* tetragonal (P42/nmc) phase of ZrO2 with cation-site Y on 6.25% of cation sites and anion-site Cl on 3.12% of anion sites, stress-free, one quasi-random Zr30Y2O62Cl2 cell: r2SCAN+rVV10 effective number of nearest neighbors of Cl 3.9, mean Cl bond length 2.633 Å